{"compound": "V_O in a-In-Ga-Zn-O (In:Ga:Zn = 4:2:3)", "system": "168-atom sample no. 3, Fermi level at the conduction band minimum, against ½O2", "method": "DFT (r2SCAN)", "remark": "a learned potential made the glass; not checked against measurements; corrected for the glass's own relaxation", "formation plus migration energy for long-range diffusion, from the lowest-energy site, charge state +2 [eV]": 3.04}